DFT results

hexagonal CuGd3S7Si [P63], (11-20) surface, top layer Gd (out of GdS), then Gd, S (out of GdS) and S by r2SCAN -> m_loc of the uppermost Gd sites 6.91 μ_B
tetragonal CoN2Sr2 [I4/mmm], (101) surface, top layer Sr, then N by r2SCAN -> m_loc of the uppermost Co sites 2.05 μ_B
tetragonal plutonium oxyfluoride (PuOF) [P4/nmm], (001) surface, top layer F, then Pu by r2SCAN -> m_loc of the uppermost Pu sites 4.30 μ_B
orthorhombic cesium tetrachloroferrate(III) (CsFeCl4) [Pnma], (100) surface, top layer Cl, then Cs by r2SCAN+U+rVV10 -> m_loc of the uppermost Fe sites 3.91 μ_B
HoCoGa [Pnma], (001) surface, ending in Ho over Ga by r2SCAN (remark: 4f moments left out) -> m_loc of the uppermost Co sites 0.43 μ_B
Fe3Pd2Pt [Cmmm], (131) surface, ending in Fe3Pd2Pt over Fe3Pd2Pt by r2SCAN -> m_loc of the uppermost Fe sites 3.28 μ_B, m_loc of the uppermost Pd sites 0.32 μ_B, m_loc of the uppermost Pt sites 0.39 μ_B
MgIr2O6 [P42/mnm], (100) surface, ending in 3 O over MgIr2 by r2SCAN -> m_loc of the uppermost Ir sites 0.55 μ_B
β-B4NiO7, (100) surface, top layer O, then B by r2SCAN+U -> m_loc of the uppermost Ni sites 1.70 μ_B
double perovskite CrNbO6Sr2, (110) surface, top layer half a layer of O, then Sr2CrNbO2 by r2SCAN+U -> m_loc of the uppermost Cr sites 2.18 μ_B
monoclinic CoSc2Si2 [C2/m], (001) surface, top layer Sc, then Si by r2SCAN -> m_loc of the uppermost Co sites 0.80 μ_B
Cu2NiO3 [Pmmn], (100) surface, ending in Cu2NiO3 over Cu2NiO3 by r2SCAN+U -> m_loc of the uppermost Cu sites 0.49 μ_B, m_loc of the uppermost Ni sites 1.64 μ_B
orthorhombic B2CoNb [Pnma], (100) surface, top layer half a layer of Co, then Nb, B, B, B, B, Nb, 2 Co and Nb by r2SCAN -> m_loc of the uppermost Co sites 1.48 μ_B